Sn4Si2Ge5N in P1 (middle pair) was studied in r2SCAN meta-GGA, where its density of states within about 0.4 eV of the Fermi level equals 0.199 states/eV per atom.